At the DD-PBE0 level, fergusonite gadolinium niobate shows a maximum spin magnetic moment on a single atom of 6.832 Bohr magnetons.
According to HSE03, Pt5Si3 (space group Pbam, no. 55) has an electronic DOS in a window of about ±0.4 eV centered on the Fermi energy of 0.235 states/eV per atom.